Simulation summary

Crystal, Space group, Case, Theory, Remark, Result
LaPd₂Sb₂, P4/nmm, "neutral oxygen interstitial, 30-site supercell", AM05, -, electronic density of states near the Fermi level (within about 0.4 eV) 0.422 states/eV per atom
Li₃Ga₂, R3̄m, "neutral antisite gallium on the lithium sublattice (next to 8 Ga and 6 Li), 35-site supercell", GGA-PBEsol, -, electronic density of states near the Fermi level (within about 0.4 eV) 0.208 states/eV per atom
TiMoSi₂, Pmn2₁, -, r²SCAN, -, electronic density of states near the Fermi level (within about 0.4 eV) 0.520 states/eV per atom
Li2MgAg4Cd, R-3m, "Al substituting for Cd, 1 in 4", GGA-PBE, -, electronic density of states near the Fermi level (within about 0.4 eV) 0.307 states/eV per atom
WMo₃TeS₇, Pm, -, DFT-LDA, -, electronic density of states near the Fermi level (within about 0.4 eV) 0.326 states/eV per atom
Si3C, R3m, "Al substituting for Si (next to 3 C), 1 in 21", rev-vdW-DF2, -, electronic density of states near the Fermi level (within about 0.4 eV) 0.145 states/eV per atom
V2AlGaO6, R3, -, r²SCAN, doubtful, electronic density of states near the Fermi level (within about 0.4 eV) 0.200 states/eV per atom; spin polarization near the Fermi level 100 %
Zr₂InC MAX phase, -, "substitutional zinc on the indium site, 12.5% Zn doping", GGA-PBEsol, -, electronic density of states near the Fermi level (within about 0.4 eV) 0.403 states/eV per atom
face-centered cubic Cu, -, "neutral nitrogen interstitial, 27-site supercell", r²SCAN, -, electronic density of states near the Fermi level (within about 0.4 eV) 0.303 states/eV per atom
α-NiS, -, -, r2SCAN+rVV10, -, electronic density of states near the Fermi level (within about 0.4 eV) 0.705 states/eV per atom
Hf2MoWO10, Cm, "Nb substituting for Hf (site 2 of 2), 1 in 4", LAK, -, electronic density of states near the Fermi level (within about 0.4 eV) 0.054 states/eV per atom
RuAl, R3̄m, +1% biaxial strain in the (111) plane, GGA-PBE, -, electronic density of states near the Fermi level (within about 0.4 eV) 0.746 states/eV per atom
LaAgPb₅, P4/mmm, -, GGA-PBEsol, -, electronic density of states near the Fermi level (within about 0.4 eV) 0.484 states/eV per atom
ZrCuSiAs, P4/nmm, "Hf substituting for Zr, 25% Hf", RPBE, -, electronic density of states near the Fermi level (within about 0.4 eV) 0.205 states/eV per atom
CoNi₂B₃, Amm2, "neutral vacant boron site (site 1 of 4), 36-site supercell", r²SCAN, -, electronic density of states near the Fermi level (within about 0.4 eV) 0.418 states/eV per atom
Re2MoO9, Cmmm, -, GGA-PBEsol, -, electronic density of states near the Fermi level (within about 0.4 eV) 0.305 states/eV per atom
NbSnS₄, P3m1, "neutral sulfur self-interstitial, 24-site supercell", DFT-LDA, -, electronic density of states near the Fermi level (within about 0.4 eV) 0.281 states/eV per atom
Ta₂MoWSe₈, Imm2, -, r2SCAN+rVV10, -, electronic density of states near the Fermi level (within about 0.4 eV) 0.348 states/eV per atom
Tl₂CO, P3m1, "substitutional nitrogen on the oxygen site, sublattice concentration 1/9", GGA-PBEsol, -, electronic density of states near the Fermi level (within about 0.4 eV) 0.201 states/eV per atom
Hf2Ti4C3N3, Cm, "neutral Hf vacancy (next to 2 C and 4 N), 36-atom cell", r²SCAN, -, electronic density of states near the Fermi level (within about 0.4 eV) 0.229 states/eV per atom
RbCd₄As₃, R3̄m, "neutral vacant cadmium site (3-fold site), 32-site supercell", r²SCAN, -, electronic density of states near the Fermi level (within about 0.4 eV) 0.224 states/eV per atom
NaCl-type HfC, -, "substitutional scandium on the hafnium site, sublattice concentration 1/16", GGA-PBEsol, -, electronic density of states near the Fermi level (within about 0.4 eV) 0.153 states/eV per atom
ordered Ta₀.₅Nb₀.₅N, P6̄, "substitutional tungsten on the tantalum site (3-fold site), 11.1% W doping", r²SCAN, -, electronic density of states near the Fermi level (within about 0.4 eV) 0.150 states/eV per atom
Sn2SiGe3, Cm, -, GGA-PBEsol, -, "electronic density of states near the Fermi level (within about 0.4 eV) 0.085 states/eV per atom; energy of mixing ΔE_mix (reference states: SnSi₂ and SnGe₂, both in space group Cm) 5.025 meV/atom"